DFT results

At the DFT-PBE level, Mg2Co2Cd3 (P6_3/mmc, No. 194) shows an enthalpy of formation of 0.10 eV/atom.

According to DFT-PBE, DyNi4P2 (P42/mnm) has an enthalpy of formation of -0.84 eV/atom.

According to PBE+U, GeVFeO4 (P212121) has an enthalpy of formation of -1.99 eV/atom.

According to DFT-PBEsol, Bi2TaNbO8 (Pm, No. 6) has an enthalpy of formation of -2.05 eV/atom.